First-principles data

- reaction of [Y(C2HO4)(H2O)6]²⁺ with H2O in water to give [Y(C2O4)(H2O)7]⁺ and H⁺, ligand, in any protonation state: oxalate: ωB97M-V/SMD//B3LYP-D4 with no outer waters and a literature proton hydration energy (remark: this method missed its lab check; the method's mean absolute error on like measurements is 4.1 log units) pK_a at 25 °C -0.1, standard Gibbs free energy change for the reaction at 25 °C -0.6 kJ mol⁻¹
- aqueous equilibrium [Ce(C2H4O2)(OH)(H2O)7]³⁺ ⇌ [Ce(C2H3O2)(OH)(H2O)5]²⁺ + 2 H2O + H⁺, ligand, in any protonation state: acetate: ωB97M-V/SMD//B3LYP-D4 with 12 explicit outer waters (remark: this method missed its lab check; the method's mean absolute error on like measurements is 1.6 log units) pK_a at 25 °C -0.1, standard Gibbs free energy change for the reaction at 25 °C -0.8 kJ mol⁻¹
- solution-phase equilibrium [Pt(C2H3O2)(H2O)3]⁺ ⇄ [Pt(C2H3O2)(OH)(H2O)2] + H⁺ (solvent: water), ligand, in any protonation state: acetate: ωB97M-V/SMD//B3LYP-D4 with 12 explicit outer waters (remark: this method missed its lab check; the method's mean absolute error on like measurements is 1.6 log units) pK_a at 25 °C 1.5, standard Gibbs free energy change for the reaction at 25 °C 8.7 kJ mol⁻¹
- reaction [Cr(HSO4)(H2O)5]²⁺ ⇌ [Cr(SO4)(H2O)5]⁺ + H⁺ in aqueous solution, ligand, in any protonation state: sulfate: r2SCAN-D4/SMD//B3LYP-D4 with no outer waters and a literature proton hydration energy (remark: the same calculation in ωB97M-V/SMD missed its lab check; the method's mean absolute error on like measurements is 4.0 log units) pK_a at 25 °C -10.6
- reaction [Cr(H3SiO4)(H2O)5]²⁺ ⇌ [Cr(H3SiO4)(OH)(H2O)4]⁺ + H⁺ in aqueous solution, ligand, in any protonation state: silicate: PBE0-D3(BJ)/SMD//B3LYP-D4 with 12 explicit outer waters (remark: the same calculation in ωB97M-V/SMD missed its lab check; the method's mean absolute error on like measurements is 2.2 log units) pK_a at 25 °C 0.1
- reaction [Sc(H2PO4)(H2O)5]²⁺ ⇌ [Sc(HPO4)(H2O)5]⁺ + H⁺ in aqueous solution, ligand, in any protonation state: phosphate: LC-ωPBE-D3(BJ)/SMD//B3LYP-D4 with no outer waters and a literature proton hydration energy (remark: the same calculation in ωB97M-V/SMD missed its lab check; the method's mean absolute error on like measurements is 4.1 log units) pK_a at 25 °C 2.6
- the aqueous equilibrium [Hf(C2H3O2)(OH)(H2O)4]²⁺ + H2O ⇌ [Hf(C2H3O2)(OH)2(H2O)4]⁺ + H⁺, ligand, in any protonation state: acetate: PBE0-D3(BJ)/SMD//B3LYP-D4 with no outer waters and a literature proton hydration energy (remark: the same calculation in ωB97M-V/SMD missed its lab check; the method's mean absolute error on like measurements is 4.1 log units) pK_a at 25 °C 3.9
- solution-phase equilibrium [Co(C3H3O4)(H2O)5]²⁺ ⇌ [Co(C3H2O4)(H2O)4]⁺ + H⁺ + H2O (solvent: water), ligand, in any protonation state: malonate: PBE0-D3(BJ)/SMD//B3LYP-D4 with no outer waters and a literature proton hydration energy (remark: the same calculation in ωB97M-V/SMD missed its lab check; the method's mean absolute error on like measurements is 4.1 log units) pK_a at 25 °C -5.4